Computed values

Compound, Space group, Case, Theory, Remark, Result, expt.
Sc2KBr6, "P-31m, trigonal", -, r²SCAN, -, formation enthalpy -2.02 eV per atom, -
NiSr2O3Cl, "P4/nmm, tetragonal", -, rMGGAC, -, density of states within about 0.4 eV of the Fermi energy 0.212 states/eV per atom; degree of spin polarisation around EF 84.29 %; largest single-site spin moment (m_max) 1.045 μB, -
V2CO, P63/mmc, -, HSE06, -, atomic volume 9.0 Å³/atom, -
IrRbCsCl4Br2, "I-4m2, tetragonal", +3.6% biaxial strain in the (001) plane, GAM, -, degree of spin polarisation around EF -90.67 %; largest single-site spin moment (m_max) 0.596 μB; elastic strain energy 2.606 meV atom⁻¹; average in-plane stress (σxx + σyy)/2 (tensile > 0) 0.476 GPa, -
vanadium monosulfide (VS), "Fm-3m, cubic", -, HSE06, not the ground state; doubtful: it includes the strain energy of another functional's geometry, formation enthalpy -1.47 eV per atom, "VS (B8, P63/mmc): formation enthalpy -188 kJ/mol (298 K)"
AlWV2, "P42/mmc, tetragonal", -, PET-OMat-S (machine-learned potential), -, "c44 59.39 GPa; Poisson's ratio from the Hill-averaged bulk and shear moduli 0.311; speed of sound (longitudinal, polycrystalline) 5.606 km/s; shear sound speed (polycrystalline) 2.935 km/s; elastic Debye temperature θD 400.5 K", -
Al3AgCd4, "P4/mmm, tetragonal", -, HSE06, -, calculated energy gap 0.00 eV, -
MoCu6O8, "Pm-3, cubic", -1.2% uniaxial strain along [110], PBEsol, -, density of states within about 0.4 eV of the Fermi energy 0.721 states/eV per atom; elastic strain energy 0.217 meV atom⁻¹; uniaxial stress σ (positive in tension) -0.470 GPa, -